First-principles data

Compound & Theory & Result \\
\hline
ZrRu contact on GaAs (001) & r²SCAN & interface energy 0.82 J m⁻² \\
Pmmn CuTe(001) on F-43m BN(110) & r2SCAN+rVV10 & closest atomic contact across the interface 3.53 Å; interface dipole Δ -0.06 eV \\